Compound	Case	Functional	Remark	Result
a-InGaZnO4 cooled at a rate of 3 × 10¹² K/s	O atom (bonded to 1 In and 2 Ga; 2.58 Å from the defect) at an O vacancy holding one H (charge +1; as H on metal; the missing O was bonded to 2 In and 1 Ga; nearest metals Ga at 1.9 Å, In at 2.0 Å, In at 2.4 Å, Ga at 3.3 Å and Zn at 3.4 Å)	HSE06 on r2SCAN geometries	such values missed their lab check; a learned potential made the glass	quadrupole coupling C_Q of ¹⁷O 5.51 MHz
amorphous oxide with a metal composition of In:Ga:Zn = 2:1:1	O atom (bonded to 1 In, 1 Ga and 1 Zn; 2.76 Å from the defect) at an O vacancy holding one H (charge +1; as H on metal; the missing O was bonded to 2 In, 1 Ga and 1 Zn; nearest metals In at 2.1 Å, Zn at 2.2 Å, In at 2.2 Å, Ga at 2.5 Å and Zn at 3.0 Å)	HSE06 on r2SCAN geometries	such values missed their lab check; a learned potential made the glass	quadrupole coupling C_Q of ¹⁷O 6.03 MHz
amorphous oxide with a metal composition of In:Ga:Zn = 1:3:6	O atom (bonded to 1 Ga and 2 Zn at 1.83 to 1.97 Å), sample 4, generated by quenching, no defect introduced	HSE06 on r2SCAN geometries	such values missed their lab check; a learned potential made the glass	quadrupole coupling C_Q of ¹⁷O 6.49 MHz
amorphous oxide with a metal composition of In:Ga:Zn = 3:1:2	O atom (bonded to 1 Ga and 3 Zn; 2.75 Å from the defect) at interstitial H (charge +1; as a hydroxyl; nearest metals Zn at 2.3 Å, Ga at 2.4 Å, Zn at 2.7 Å, In at 2.8 Å and Ga at 2.9 Å)	LAK on r2SCAN geometries	such values missed their lab check; a learned potential made the glass	quadrupole coupling C_Q of ¹⁷O -2.24 MHz
amorphous oxide with a metal composition of In:Ga:Zn = 1:1:4	O atom (bonded to 1 Ga and 3 Zn; 2.94 Å from the defect) at an O vacancy holding two H (charge +2; as one H on metal and a hydroxyl; the missing O was bonded to 2 Ga and 1 Zn; nearest metals Ga at 1.8 Å, Zn at 1.9 Å, Ga at 2.0 Å, Ga at 3.2 Å and Ga at 3.4 Å)	HSE06 on r2SCAN geometries	such values missed their lab check; a learned potential made the glass	quadrupole coupling C_Q of ¹⁷O -3.30 MHz
amorphous In-Ga-Zn oxide (In:Ga:Zn = 5:1:6)	O atom (bonded to 4 In; 3.97 Å from the defect) at interstitial H (charge -1; as a hydroxyl; nearest metals Zn at 2.4 Å, In at 2.6 Å, In at 2.8 Å, In at 2.9 Å and In at 3.1 Å)	LAK on r2SCAN geometries	such values missed their lab check; a learned potential made the glass; metals trap two of the electrons, and in HSE06 such forms are almost never as stable as charge +1; includes a lasting rearrangement of the glass	quadrupole coupling C_Q of ¹⁷O 1.88 MHz
amorphous oxide with a metal composition of In:Ga:Zn = 2:2:1	O atom (bonded to 3 In and 1 Ga; 3.73 Å from the defect) at interstitial H (charge -1; as a hydroxyl; nearest metals In at 2.6 Å, In at 2.6 Å, In at 2.7 Å, Ga at 2.8 Å and In at 2.8 Å)	DFT-r2SCAN	such values missed their lab check; a learned potential made the glass; it may ionize in a larger cell; metals trap two of the electrons, and in HSE06 such forms are almost never as stable as charge +1	quadrupole coupling C_Q of ¹⁷O -3.02 MHz; field-gradient asymmetry η 0.51